First-principles data

elementary step SiH3N(CH3)2* → N(CH3)2* + SiH3* on the Si-terminated C54-TiSi2(111) slab bearing 13.2 F per nm², surface cell area 1.36 nm² by optB88-vdW//rev-vdW-DF2 (remark: the same calculation in rev-vdW-DF2 missed its lab check on clean surfaces' barriers; the layer has a lower arrangement that the search missed; the barrier may be too high, as the path starts above the reactants' lowest state; the surface itself rearranges; counts from the reactant's rearranged layer; the top may be too high, as its layer is in a higher form than the reactant's; the search may have missed a lower arrangement of the layer; may include a further rebuilding of the surface; the layer is metastable; the clean surface's value is doubtful; it binds differently on the clean surface) → difference in gas-referenced transition-state energy between the covered and clean surfaces (covered − clean) 0.58 eV
a-InGaO (In:Ga = 1:2), O atom (bonded to 3 Ga; 2.70 Å from the defect) at interstitial H (charge -1; as a hydroxyl; nearest metals Ga at 2.4 Å, In at 2.8 Å, Ga at 2.9 Å, Ga at 3.1 Å and Ga at 3.4 Å) by HSE06 on r2SCAN geometries (remark: such values missed their lab check; a learned potential made the glass; metals trap two of the electrons, and in HSE06 such forms are almost never as stable as charge +1) → ¹⁷O quadrupolar coupling constant C_Q 5.62 MHz